Calculated properties

W2MoGeSi5 (Cm), neutral Si vacancy defect (VSi) (next to 1 Ge, 1 Mo, 4 Si and 4 W), supercell size: 27 atoms by DFT-PBE -> N(E) within ~0.4 eV of EF 0.361 states/eV per atom
RbCd4As3 (R-3m), neutral Cd vacancy (3-fold site), 32-atom cell by DFT-PBEsol -> N(E) within ~0.4 eV of EF 0.234 states/eV per atom
V (Im-3m) by WC -> N(E) within ~0.4 eV of EF 1.563 states/eV per atom
Co2Al5 (P63/mmc) by DFT (LDA) (remark: doubtful: the average over energy may be far from the value at the Fermi level itself, and can even change the other way) -> N(E) within ~0.4 eV of EF 0.283 states/eV per atom
GaSe (P63/mmc) by PBE+SOC -> N(E) within ~0.4 eV of EF 0.301 states/eV per atom
Y2Pt2SnGe (P-4m2) by DFT-PBEsol -> N(E) within ~0.4 eV of EF 0.933 states/eV per atom, ΔE_mix vs. F-43m YPtSn and F-43m YPtGe 12.50 meV/atom
Zr3CN (R3c), neutral Zr vacancy defect (VZr), supercell size: 30 atoms by DFT-r2SCAN -> N(E) within ~0.4 eV of EF 0.550 states/eV per atom
vanadium(II) selenide (P63/mmc), (11-20) facet, 5.5 Å slab by r2SCAN+rVV10 (remark: not the ground state) -> N(E) within ~0.4 eV of EF 0.480 states/eV per atom, spin polarization near EF 13.52 %, largest atomic spin magnetic moment 2.028 μ_B
Na2CdPb (F-43m), neutral Cd antisite on the Pb site (CdPb), supercell size: 32 atoms by LAK -> N(E) within ~0.4 eV of EF 0.172 states/eV per atom
Ru2WN3 (P3m1) by DFT-r2SCAN -> N(E) within ~0.4 eV of EF 0.568 states/eV per atom
NbMo3Se8 (Imm2), W substituting for Mo (WMo) (site 2 of 2), site fraction 1/6 by optB88-vdW (remark: doubtful: the average over energy may be far from the value at the Fermi level itself, and can even change the other way) -> N(E) within ~0.4 eV of EF 0.273 states/eV per atom
HfTiW4 (F-43m), Nb substituting for W, 6.25% Nb by RPBE -> N(E) within ~0.4 eV of EF 0.517 states/eV per atom
PtPdSi2 (P21/m), In substituting for Si (site 1 of 2), under -3% of biaxial strain in the (010) plane (on the ordered crystal's own axes), 1 in 16 by r2SCAN+D3(BJ)-ATM -> N(E) within ~0.4 eV of EF 0.202 states/eV per atom
CoNiAl3 (R3m), Zn substituting for Ni (ZnNi), x_Zn = 25% by PW91 -> N(E) within ~0.4 eV of EF 0.712 states/eV per atom, spin polarization near EF -28.41 %, net spin magnetization integrated over the cell 4.265 μ_B, largest atomic spin magnetic moment 1.216 μ_B
VTa2NbO8 (Cmm2) by r2SCAN+rVV10 -> N(E) within ~0.4 eV of EF 0.234 states/eV per atom, spin polarization near EF 47.67 %, largest atomic spin magnetic moment 2.289 μ_B
AgCu5Sn2 (Pmm2) by MS2 -> N(E) within ~0.4 eV of EF 0.250 states/eV per atom
Hf2Ti3CN4 (R3m), neutral N-on-C antisite, 40-atom cell by DFT-PBEsol -> N(E) within ~0.4 eV of EF 0.351 states/eV per atom
TiNbO4 (Imm2) by revTPSS (remark: doubtful) -> N(E) within ~0.4 eV of EF 0.510 states/eV per atom
palladium, substitutional Pt atom (PtPd), site fraction 1/27 by DFT-r2SCAN (remark: doubtful) -> N(E) within ~0.4 eV of EF 1.530 states/eV per atom
calcium subnitride (R-3m), C substituting for N (CN), x_C = 8.33% by optB88-vdW -> N(E) within ~0.4 eV of EF 0.354 states/eV per atom
GaVC2 (P3m1), Hg substituting for Ga (Hg_Ga) (4-fold site), site fraction 1/8 by PW91 -> N(E) within ~0.4 eV of EF 0.378 states/eV per atom
NbTi3Si4 (Pmmm), biaxially strained by -1.2% in the ordered crystal's own (001) plane by DFT-PBEsol -> N(E) within ~0.4 eV of EF 0.583 states/eV per atom
ordered Hf0.8Zr0.2C (C2/m), neutral C vacancy defect (VC) (next to 6 Hf), supercell size: 30 atoms by DFT-PBEsol -> N(E) within ~0.4 eV of EF 0.176 states/eV per atom
platinum (R-3m), neutral Pt self-interstitial (Pt_i), (111)-oriented, in-plane biaxial strain of +2.4%, supercell size 27 atoms by DFT-PBE -> N(E) within ~0.4 eV of EF 1.352 states/eV per atom
ordered Mg0.2Cd0.8O (C2/m), Au substituting for Cd (AuCd) (site 2 of 2), site fraction 1/12 by DFT-PBEsol (remark: doubtful) -> N(E) within ~0.4 eV of EF 0.100 states/eV per atom
VSiC2 (P63mc), neutral Si antisite on the C site (Si_C) (next to 3 Si and 1 V), supercell size: 32 atoms by DFT-PBE -> N(E) within ~0.4 eV of EF 0.533 states/eV per atom
PaN (Fm-3m), Ta substituting for Pa, 1 in 27 by DFT-PBEsol -> N(E) within ~0.4 eV of EF 0.829 states/eV per atom
PtSi4 (P4/nbm) by DFT-r2SCAN -> N(E) within ~0.4 eV of EF 0.307 states/eV per atom
ZrTiV2Si8 (C222) by WC -> N(E) within ~0.4 eV of EF 0.345 states/eV per atom
RhPtO4 (Cmmm), Bi substituting for Pt, 1 in 4 by DFT (LDA) -> N(E) within ~0.4 eV of EF 0.613 states/eV per atom
Ir4ZnAlB4 (C2/m), neutral B vacancy defect (VB) (site 1 of 2), supercell size: 30 atoms by DFT-PBEsol (remark: doubtful: the average over energy may be far from the value at the Fermi level itself, and can even change the other way) -> N(E) within ~0.4 eV of EF 0.199 states/eV per atom
Sr4NbSnTi2O12 (I4/mmm) by RPBE (remark: doubtful) -> N(E) within ~0.4 eV of EF 0.183 states/eV per atom